Calculated properties

With the study of adsorption in BEEF-vdW (on RPBE's structures), we obtain for the (2-10) surface of Li2Pd13 (space group P-1) a spread of the adsorption energy of H over BEEF-vdW's ensemble of 0.10 eV, a spread of the adsorption energy of S over BEEF-vdW's ensemble of 0.21 eV and a spread of the adsorption energy of H less that of S over BEEF-vdW's ensemble of 0.14 eV.
Calculations on the Ti₃Si₂(001) surface (space group P4/mbm) (slab: large) with the study of adsorption in BEEF-vdW (on RPBE's structures) yield a spread of the adsorption energy of H over BEEF-vdW's ensemble of 0.13 eV, a spread of the adsorption energy of S over BEEF-vdW's ensemble of 0.20 eV and a spread of the adsorption energy of H less that of S over BEEF-vdW's ensemble of 0.21 eV.
Calculations on the cerium disilicide(112) surface (space group I4₁/amd) with the study of adsorption in BEEF-vdW (on RPBE's structures) yield a spread of the adsorption energy of H over BEEF-vdW's ensemble of 0.06 eV, a spread of the adsorption energy of CO over BEEF-vdW's ensemble of 0.15 eV and a spread of the adsorption energy of H less that of CO over BEEF-vdW's ensemble of 0.10 eV.
With the study of adsorption in BEEF-vdW (on RPBE's structures), we obtain for the Bi₃TeS₆(001) surface (space group P2₁/m) a spread of the adsorption energy of H over BEEF-vdW's ensemble of 0.06 eV.